Simulation summary

Within r2SCAN+rVV10, triclinic C₂₆H₆F₄N₄S₄ in P-1, triclinic is found to have an electron m* (∥ a) of 0.59 m_e and an electron mass 14° off the [011] direction of 12 m_e.

Within r2SCAN, orthorhombic V-Mo-Fe compound V₆Mo₅Fe in Immm, orthorhombic (remark: metallic, and in good metals electrons carry most of the heat) is found to have a K/G of 2.63, a speed of sound (longitudinal) of 6.24 km/s, a shear-wave speed c_s of 3.14 km/s, an average sound speed v_avg of 3.52 km/s, a Debye temperature T_D of 435 K and a minimum phonon thermal conductivity of 1.2 W/(m K).

Within r2SCAN+rVV10, triclinic C₂₆H₃₆CoN₂O₁₄ in P-1, triclinic is found to have a Curie–Weiss θ of -0.15 K.

orthorhombic potassium sodium plutonium oxide (KNa₂PuO₅) in Immm, orthorhombic was studied in r2SCAN, where its magnitude of the Pu spin magnetic moment with spin-orbit coupling equals 1.00 Bohr magnetons.

Within r2SCAN, orthorhombic Y-Sc compound Y₃Sc₅ in Pmm2, orthorhombic is found to have an Y 4d PDOS at E_F (states/eV/Y atom) of 0.87 and a Sc 3d PDOS at E_F (states/eV/Sc atom) of 0.78.

Within r2SCAN+U, trigonal barium strontium manganese oxide (Ba₄SrMn₂O₉) in P321, trigonal is found to have a theoretical minimum direct band gap of 2.87 eV.

Within r2SCAN, Li4CrPo3O12 in P2 is found to have a principal EFG component V_zz at the Cr site of -8.10 ×10²¹ V/m², an asymmetry parameter η of the Cr EFG tensor of 0.07, a size of the Cr NMR quadrupolar coupling C_Q of 29.4 MHz and a highest-frequency Cr NQR line of 14.7 MHz.

NiIrTe6 in R-3 was studied in r2SCAN, where its imaginary part of the interband dielectric function at 0.5 eV equals 67, its imaginary part of the interband dielectric function at 0.75 eV equals 65, its imaginary part of the interband dielectric function at 1 eV equals 59, its imaginary part of the interband dielectric function at 1.25 eV equals 40, its imaginary part of the interband dielectric function at 1.5 eV equals 34 and its imaginary part of the interband dielectric function at 2 eV equals 25.

Ca2Zn5Si3 in P-4m2 was studied in r2SCAN, where its position of the reflectivity dip equals 610 nm and its dip reflectance equals 58 %.

Within r2SCAN+rVV10, monoclinic Tc₂KO₂F₉ in P2/c, monoclinic is found to have a F 2p orbital occupancy per atom of 5.5 and an occupied F 2p band centre relative to the VBM of -3.90 eV.

rhombohedral Cr₂Ca₆N₆H in R-3, rhombohedral was studied in r2SCAN, where its electron DOS effective mass equals 3.5 m_e, its N_C (300 K) equals 1.6e+20 cm⁻³, its energy of the next same-spin conduction band above the lowest conduction band equals 0.02 eV, its hole effective mass m_p* equals 7.0 m_e, its density-of-states mass m_d* for holes equals 7.4 m_e and its hole effective density of states (Nv) at 300 K equals 5e+20 cm⁻³.

Within r2SCAN, hexagonal Y-Ni-Al compound YNi₂Al in P6₃/mmc, hexagonal is found to have a bulk modulus K of 98 GPa.

Within r2SCAN+U, rhombohedral Ba₃CrB₃O₉ in R-3, rhombohedral is found to have a net magnetization of 0.17 T.

Within r2SCAN, rhombohedral gold gallium germanide (Au₂GaGe) in R3m, rhombohedral is found to have a distance between the nearest gold and gallium atoms of 2.65 Å and a distance between the nearest gold and germanium atoms of 2.68 Å.

orthorhombic BaTeSe₂ in C222, orthorhombic was studied in HSE06, where its theoretical VBM–CBM gap equals 0.00 eV.

MgFe2P2 in I4/mmm was studied in r2SCAN (remark: With all its spins parallel, the crystal lies 7.9 meV per spin above this order in r2SCAN, which is far less than in the model. So its spins don't follow the model, and none of these values can be relied on), where its mean local plus induced spin moment per Fe atom equals 0.95 Bohr magnetons.

Within r2SCAN+rVV10 shifted to the HSE06 gap, triclinic silver vanadium fluoride (AgV₂F₁₂) in P-1, triclinic is found to have a static index of refraction (electronic only) of 1.79, an ion-clamped dielectric constant of 3.20, an index of refraction at 589 nm of 1.84, a birefringence Δn at long wavelengths of 0.112, a birefringence value (Δn) at λ = 589 nm of 0.128 and an Abbe's number of 19.

Sc4Pd2CuAu in R-3m was studied in r2SCAN, where its plasma frequency equals 5.37 eV, its square root of the mean-square Fermi velocity equals 5.46 ×10⁵ m/s, its electrical resistivity times electron MFP equals 9.90 ×10⁻¹⁶ Ω m², its lowest plasma frequency ω_p equals 5.34 eV, its largest principal plasma frequency equals 5.44 eV and its ρ × λ (best axis) equals 9.73 ×10⁻¹⁶ Ω m².

Within r2SCAN+rVV10, Ga2SnGeS6 in Fdd2 is found to have a principal EFG component V_zz at the Sn site of 7.31 ×10²¹ V/m² and an asymmetry parameter η of the Sn EFG tensor of 0.76.

orthorhombic titanium molybdenum silicide (Ti₂Mo₄Si₅) in Ibam, orthorhombic was studied in r2SCAN, where its Fermi-level density of states equals 0.56 per eV per atom.

BiCoSbO6 in P42nm was studied in r2SCAN+U, where its electronic density of states N(E_F) with SO coupling equals 0.016 per eV per atom.

Within r2SCAN, hexagonal Sc-Tc-Tl compound Sc₆TcTl₂ in P-62m, hexagonal is found to have a real relative permittivity (n² − k²) at 633 nm of -0.91 and an ε_2 at 633 nm of 12.

Within r2SCAN+rVV10, triclinic bismuth magnesium fluoride (Bi₂MgF₁₂) in P-1, triclinic is found to have a stiffness coefficient c44 of 22.2 GPa, a stiffness coefficient c55 of 23.8 GPa, a stiffness coefficient c66 of 20.1 GPa, a stiffness coefficient c14 of -5.7 GPa, a stiffness coefficient c15 of -3.7 GPa and a stiffness coefficient c16 of 4.1 GPa.

rhombohedral barium rhodium iridium oxide (Ba₃Rh₂IrO₉) in R-3m, rhombohedral was studied in r2SCAN, where its O 2p orbital occupancy per atom equals 5.0 and its O 2p-band center vs. E_F (occupied states) equals -3.71 eV.